Calculated properties

| crystal | case | method | remark | activation barrier with respect to the separately adsorbed reactants [eV] |
|---|---|---|---|---|
| reaction C2H5* + O* → CH3CH* + OH* on the Ru(10-15) surface | - | r2SCAN+rVV10//rev-vdW-DF2 | the same calculation in rev-vdW-DF2 missed its lab check | 1.68 |
| Langmuir–Hinshelwood step acac(a) + H2O(a) → Hacac(a) + OH(a) over Mo(111) | Hacac: acetylacetone (enol), acac: acetylacetonate | RPBE//rev-vdW-DF2 | - | 0.14 |